## Be<sub>3</sub>Cd<sub>3</sub>Se<sub>2</sub>Te<sub>4</sub> (P3m1, #156)
r²SCAN results
hole conductivity effective mass (directional harmonic mean): 0.331 mₑ

## Lu2NbPO8 (P-42m)
r²SCAN results
remark: doubtful
hole conductivity effective mass (directional harmonic mean): 2.470 mₑ

## Sn<sub>4</sub>ZnSe<sub>5</sub> (I4, #79)
r²SCAN results
remark: doubtful
hole conductivity effective mass (directional harmonic mean): 0.318 mₑ

## AlB<sub>4</sub>N<sub>5</sub> (I-4m2, #119)
r²SCAN results
hole conductivity effective mass (directional harmonic mean): 0.936 mₑ

## LiCdAlTe<sub>3</sub> (Cm, #8)
GAM results
hole conductivity effective mass (directional harmonic mean): 0.981 mₑ
G<sub>H</sub>: 12.82 GPa
Young's modulus (Voigt–Reuss–Hill average): 32.92 GPa
Poisson's ratio (Voigt–Reuss–Hill average): 0.284
aggregate compressional wave velocity V<sub>P</sub>: 3.148 km/s

## Mg6HfO8 (Fm-3m)
TASK results
remark: doubtful
hole conductivity effective mass (directional harmonic mean): 2.072 mₑ

## CsGeO<sub>6</sub>I (P312, #149)
LAK results
hole conductivity effective mass (directional harmonic mean): 2.583 mₑ

## NaNbO<sub>2</sub> (R3m, #160)
vdW-DF-cx results
hole conductivity effective mass (directional harmonic mean): 0.699 mₑ

## ordered CsNa<sub>0.5</sub>Li<sub>0.5</sub>ZnSe<sub>2</sub> (C222, #21)
r²SCAN+SOC results
hole conductivity effective mass (directional harmonic mean): 0.652 mₑ

## KCaBN<sub>2</sub> (I-4m2, #119)
r²SCAN results
hole conductivity effective mass (directional harmonic mean): 3.661 mₑ

## ordered Zn<sub>0.5</sub>Hg<sub>0.5</sub>S<sub>0.25</sub>Se<sub>0.75</sub> (P3m1, #156)
r²SCAN results
remark: doubtful: the gap is so narrow that the bands may be inverted
hole conductivity effective mass (directional harmonic mean): 0.144 mₑ

## LuSi<sub>2</sub>NbO<sub>8</sub> (I-4, #82)
r²SCAN results
hole conductivity effective mass (directional harmonic mean): 1.608 mₑ

## Ca<sub>2</sub>SCl<sub>2</sub> (P-3m1, #164)
r²SCAN+D3(BJ) results
remark: doubtful
hole conductivity effective mass (directional harmonic mean): 1.026 mₑ

## BeHgSi<sub>2</sub>P<sub>4</sub> (I-4, #82)
PBEsol results
hole conductivity effective mass (directional harmonic mean): 0.277 mₑ
G<sub>H</sub>: 53.76 GPa
Young's modulus (Voigt–Reuss–Hill average): 134.8 GPa
C11: 141.0 GPa
C12: 64.37 GPa

## Pb<sub>2</sub>CdSnS<sub>4</sub> (R3m, #160)
r²SCAN results
hole conductivity effective mass (directional harmonic mean): 0.307 mₑ

## CaFe<sub>2</sub>I<sub>6</sub> (C2/m, #12)
HSE06 results
hole conductivity effective mass (directional harmonic mean): 0.696 mₑ
maximum local spin moment: 3.680 μ_B

## ordered Cs<sub>0.5</sub>Rb<sub>0.5</sub>In<sub>0.5</sub>Ga<sub>0.5</sub>O<sub>2</sub> (I-4, #82)
LDA results
hole conductivity effective mass (directional harmonic mean): 1.955 mₑ
largest normal-mode wavenumber at the simulation cell's Brillouin-zone center: 728.0 1/cm
CsRbGa<sub>2</sub>O<sub>4</sub>–CsRbIn<sub>2</sub>O<sub>4</sub> mixing energy (I-4 endmembers as reference): 6.211 meV per atom

## K<sub>2</sub>SnWO<sub>6</sub> (Fm-3m, #225)
LDA results
remark: doubtful
hole conductivity effective mass (directional harmonic mean): 1.352 mₑ

## Li<sub>7</sub>O<sub>2</sub>I<sub>3</sub> (I4/mmm, #139)
r²SCAN results
hole conductivity effective mass (directional harmonic mean): 1.952 mₑ

## LiSr<sub>2</sub>NS (P4/mmm, #123)
r²SCAN results
hole conductivity effective mass (directional harmonic mean): 0.749 mₑ

## half-Heusler TaIrGe
PBEsol results
hole conductivity effective mass (directional harmonic mean): 0.650 mₑ
G<sub>H</sub>: 81.52 GPa
Young's modulus (Voigt–Reuss–Hill average): 217.2 GPa
C11: 294.7 GPa
C12: 176.7 GPa

## Ba2NaAuO4 (P4/mmm)
SCAN+rVV10 results
remark: doubtful
hole conductivity effective mass (directional harmonic mean): 1.215 mₑ

## InPS<sub>3</sub>Se (P1, #1)
PBEsol+D3 results
hole conductivity effective mass (directional harmonic mean): 0.787 mₑ

## Cs<sub>2</sub>CaMgAs<sub>2</sub> (P-4m2, #115)
HSE06 results
remark: doubtful
hole conductivity effective mass (directional harmonic mean): 1.766 mₑ

## Ca<sub>2</sub>CdI<sub>2</sub>Br<sub>4</sub> (C2/m, #12)
rVV10 results
hole conductivity effective mass (directional harmonic mean): 0.940 mₑ
G<sub>H</sub>: 8.45 GPa
Young's modulus (Voigt–Reuss–Hill average): 21.84 GPa
largest normal-mode wavenumber at the simulation cell's Brillouin-zone center: 224.8 1/cm
Ca<sub>2</sub>CdI<sub>6</sub>–Ca<sub>2</sub>CdBr<sub>6</sub> mixing energy (C2/m endmembers as reference): 5.773 meV per atom
Poisson's ratio (Voigt–Reuss–Hill average): 0.292

## K<sub>4</sub>GaBr<sub>5</sub> (I4, #79)
PBEsol results
hole conductivity effective mass (directional harmonic mean): 1.102 mₑ
G<sub>H</sub>: 7.77 GPa
Young's modulus (Voigt–Reuss–Hill average): 20.00 GPa
C11: 34.32 GPa
C12: 9.31 GPa

## YRhH<sub>6</sub> (R-3m, #166)
rSCAN results
hole conductivity effective mass (directional harmonic mean): 0.263 mₑ

## ordered YSc<sub>0.5</sub>Ga<sub>0.5</sub>N<sub>2</sub> (Pmmm, #47)
PBEsol results
hole conductivity effective mass (directional harmonic mean): 0.316 mₑ
G<sub>H</sub>: 109.3 GPa
Young's modulus (Voigt–Reuss–Hill average): 272.3 GPa
Poisson's ratio (Voigt–Reuss–Hill average): 0.246
aggregate compressional wave velocity V<sub>P</sub>: 7.515 km/s

## CaHgF<sub>4</sub> (P4/mmm, #123)
BLYP results
remark: doubtful
hole conductivity effective mass (directional harmonic mean): 2.362 mₑ

## Ag<sub>2</sub>MgSnCl<sub>6</sub> (R3, #146)
r²SCAN results
hole conductivity effective mass (directional harmonic mean): 1.822 mₑ

## KNO<sub>2</sub> (C2, #5)
r²SCAN results
remark: doubtful
hole conductivity effective mass (directional harmonic mean): 5.900 mₑ

## SiTiN<sub>2</sub>O (I4mm, #107)
r²SCAN results
hole conductivity effective mass (directional harmonic mean): 0.717 mₑ